DFT results

| Formula | Symmetry | Method | Calculated energy band gap [eV] |
|---|---|---|---|
| LiLuSe2 | R-3m | HSE06 | 2.52 |
| CuIrTeO6 | P-31c | HSE06 | 0.29 |